Calculated properties

According to r2SCAN, an isolated Sr impurity in B20 MnSi (remark: it replaces Mn) has an enthalpy of dissolution per solute atom at saturation of 6.28 eV and a ΔV of 20.3 Å³ per solute atom.

At the r2SCAN level, an isolated Nb impurity in CoMn2Sn (Imm2) (remark: it replaces Co) shows an enthalpy of dissolution per solute atom at saturation of -0.09 eV, a ΔV of 9.3 Å³ per solute atom and an impurity moment μ_imp of 0.6 μB.

At the r2SCAN level, a dilute Mn solute in Cu3SbSe4 (I-42m) (remark: it replaces Sb) shows an enthalpy of dissolution per solute atom at saturation of 0.13 eV, a ΔV of -14.1 Å³ per solute atom and an impurity moment μ_imp of 4.0 μB.

According to r2SCAN, a dilute Ge solute in TiFeP (Pnma) (remark: it replaces P) has an enthalpy of dissolution per solute atom at saturation of 0.09 eV and a ΔV of 5.1 Å³ per solute atom.

At the r2SCAN level, an isolated Ge impurity in delta-NW (P-6m2) (remark: it replaces W) shows an enthalpy of dissolution per solute atom at saturation of 1.28 eV and a ΔV of 3.8 Å³ per solute atom.

At the r2SCAN level, an isolated Ir impurity in B3V2 (Cmcm) (remark: it replaces V) shows an enthalpy of dissolution per solute atom at saturation of 0.69 eV and a ΔV of 2.2 Å³ per solute atom.

At the r2SCAN level, an isolated V impurity in InSc3 (Pm-3m) (remark: it replaces Sc) shows an enthalpy of dissolution per solute atom at saturation of 0.58 eV, a ΔV of -9.1 Å³ per solute atom and an impurity moment μ_imp of 2.7 μB.

According to r2SCAN+rVV10, an isolated Mn impurity in Te4Ti3 (C2/m) (remark: it replaces Ti) has an enthalpy of dissolution per solute atom at saturation of -0.02 eV, a ΔV of 0.3 Å³ per solute atom and an impurity moment μ_imp of -4.2 μB.

According to r2SCAN, an isolated Ge impurity in ThSi2-type Si2Y (remark: it replaces Si) has an enthalpy of dissolution per solute atom at saturation of 0.21 eV, a ΔV of 3.7 Å³ per solute atom and a strongest impurity–vacancy binding energy (vacancy on a neighbouring site) of 0.34 eV.

According to r2SCAN, a dilute Ba solute in Ti4Ge3Si (P21/m) (remark: it replaces Ti) has an enthalpy of dissolution per solute atom at saturation of 5.83 eV and a ΔV of 28.2 Å³ per solute atom.

At the r2SCAN level, a dilute B atom occupying a Ge lattice site in A15 GeNb3 shows an enthalpy of dissolution per solute atom at saturation of 2.63 eV and a ΔV of -7.1 Å³ per solute atom.

At the r2SCAN level, an isolated Sr impurity in Co2InZr2 (P4/mbm) (remark: it replaces Zr) shows an enthalpy of dissolution per solute atom at saturation of 3.13 eV and a ΔV of 12.2 Å³ per solute atom.

According to r2SCAN, an isolated As impurity in Pd3Si (Pnma) (remark: it replaces Si) has an enthalpy of dissolution per solute atom at saturation of 0.04 eV and a ΔV of 4.4 Å³ per solute atom.

At the r2SCAN level, an isolated Cu impurity in AlNZr3 (Cmcm) (remark: it replaces Al) shows an enthalpy of dissolution per solute atom at saturation of 0.32 eV and a ΔV of -3.4 Å³ per solute atom.

At the r2SCAN level, an isolated Cu impurity in Ru9Sb8Zn7 (Fm-3m) (remark: it replaces Ru) shows an enthalpy of dissolution per solute atom at saturation of -0.39 eV and a ΔV of -0.5 Å³ per solute atom.

According to r2SCAN, an isolated As impurity in Co2Ge (Pnma) (remark: it replaces Ge) has an enthalpy of dissolution per solute atom at saturation of 0.28 eV and a ΔV of 0.2 Å³ per solute atom.